Simulation summary

gas-phase dissociative ionization e⁻ + V(NEtMe)3 → V(NEtMe)2⁺ + NEtMe + 2 e⁻ by r²SCAN-D4//ωB97X-D3(BJ) (remark: not checked against measurements) -> thermochemical threshold Eth(0 K) 8.58 eV
ZnInGaO₄ in No. 160, Gd substituting for Ga, chemical potentials referenced to the elemental phases by HSE06 hybrid DFT (remark: the guest's 4f shell is frozen; not checked against measurements) -> E_form (EF at midgap) -2.58 eV, favored charge state for the Fermi level at the gap center 0.00 e, defect formation energy at the valence band maximum (q = 0) -2.58 eV